Computed values

According to DFT-r2SCAN, Y2SeS2 (Pnma) has a density of 4.69 g/cm³, an energy above competing phases of 35 meV/atom and a cohesive energy of 5.64 eV/atom.
At the DFT-r2SCAN level, Gd5Y3O12 (I2_12_12_1) shows a volume of 15.4 Å³/atom.
According to DFT-r2SCAN, the perovskite CaTcO3(101) surface (remark: may be polar) has a surface energy of 1.51 J/m2.
According to DFT-r2SCAN, Ca3P14 (P2_1/c) has a net moment of 0.00 μB/atom.
At the DFT-r2SCAN level, the MnCo2Ga4(112) surface (P4/mmm) shows a surface energy of 1.43 J/m2.
According to DFT-HSE06, ordered ZnTe0.25Se0.75 (R3m) has a computed least direct gap of 1.48 eV.
At the DFT-r2SCAN level, the Ba3PdIn2(101) surface (Pnma) shows a work function of 2.28 eV.
According to r²SCANh, MgB12C2 (Imma) has an energy of formation of -0.20 eV/atom.
According to the RPA on formation and cohesion (on r²SCAN's orbitals), AgAuO2 (P2_1/c) has a formation energy by the RPA of -0.13 eV per atom and a cohesive energy by the RPA of 2.86 eV per atom.
According to derived from diffusion Monte Carlo on cohesion (with LDA's fixed nodes) and from the RPA on formation and cohesion (on r²SCAN's orbitals), Ca3SiBr2 (C2/m) has a shortfall of the RPA's cohesive energy of 0.24 eV per atom.
At the DFT-r2SCAN level, rubidium carbodiimide (C2/m) shows an energy of formation of -0.56 eV/atom.
According to DFT-r2SCAN, the Fe8Co2Ga(601) surface (C2/m) has a work function of 4.81 eV.
According to DFT-r2SCAN, chalcopyrite BeSnAs2 (I-42d) has an energy of formation of -0.25 eV/atom.
According to DFT-r2SCAN, η-carbide Mo4Co2C has a shear modulus of 135 GPa and a Young's modulus of 350 GPa.
According to DFT-r2SCAN, Sr2GeSe4 (Ama2) has a shear modulus of 16 GPa and a Young's modulus of 41 GPa.
At the DFT-r2SCAN level, the (103) surface of La2Ni4AlSi3 (P4mm) (no spin) shows a surface energy of 1.29 J/m2.